Calculated properties

CoAu₂Cu (No. 12), +2% biaxial strain in the (100) plane, other dimensions held
functional: RPBE
electronic density of states near the Fermi level (within about 0.2 eV): 0.977 states/eV per atom
⟨vF⟩: 2.669 10⁵ m/s
near-EF spin polarization: -71.19 %
highest spin moment of any atom: 1.904 Bohr magnetons
strain energy: 11.38 meV atom⁻¹
mean in-plane normal stress in the tension-positive convention: 5.513 GPa

Ta₂TiC₃ (No. 164), -2.25% biaxial strain in the (11-20) plane, other dimensions held
functional: DFT (PBE)
remark: doubtful: the average over energy may be far from the value at the Fermi level itself, and can even change the other way
electronic density of states near the Fermi level (within about 0.2 eV): 0.311 states/eV per atom

TaWSe₄ (No. 187)
functional: r2SCAN meta-GGA
electronic density of states near the Fermi level (within about 0.2 eV): 0.411 states/eV per atom

VMoB₄ (No. 47), on the lattice of NbMoB4
functional: DFT (PBEsol)
electronic density of states near the Fermi level (within about 0.2 eV): 0.540 states/eV per atom